First-principles data

rev-vdW-DF2//r²SCAN+rVV10 predicts that adsorbed TiF$_{4}$ on a fluorinated α-Al$_{2}$O$_{3}$ (0001) surface carrying 15.3 bridging F atoms per nm² (intact molecule, surface coverage 0.73 nm^-2) (remark: not checked against measurements) has an E$_{ads}$ (negative for stable adsorption) of -0.18 eV. rev-vdW-DF2//r²SCAN+rVV10 gives Hf(OEt)4 adsorbed on dried amorphous SiO2, with strained, exposed Si and 1.4 free OH per nm² (intact molecule, surface coverage 0.34 nm^-2) (remark: the same calculation in r2SCAN+rVV10 missed its lab check; one small patch, and a learned potential made the glass; counts from the monomer, though the vapour can be largely dimers; the surface is metastable, as it has a lower form; at best metastable, as a reacted form is lower in r2SCAN+rVV10) an E$_{ads}$ (negative for stable adsorption) of -3.00 eV. HSE06+rVV10 on r²SCAN+rVV10 geometries predicts that one Pt atom on a perfect GaS monolayer without a substrate (remark: not checked against measurements) has an out-of-plane migration barrier through the layer, starting at the deepest site of 2.68 eV. r²SCAN with a full core hole gives an O atom (neighbours Ga at 1.80 Å (which has 4 O), Zn at 1.96 Å (5 O), In at 2.14 Å (5 O)) in amorphous 1:3:6 indium-gallium-zinc oxide (sample 2, generated by quenching, no defect introduced, smeared by 1 eV, energy axis anchored to the peak position measured for ZnO) (remark: not checked against measurements; a learned potential made the glass) an absolute height of the 1st of 3 peaks in the oxygen K-edge absorption spectrum of 0.82 Mb, a cross section at the 2nd of 3 maxima in the O K-edge NEXAFS of 0.84 Mb and a photoabsorption cross-section σ at the 3rd of 3 O K-edge peaks of 1.04 Mb.